Task: estimate the r2SCAN+rVV10 result for hexagonal MoSe2(0001)/cubic CdSe(111)A.
Answer: work of separation 0.20 J/m², shortest distance across 3.18 Å and interface dipole 0.12 eV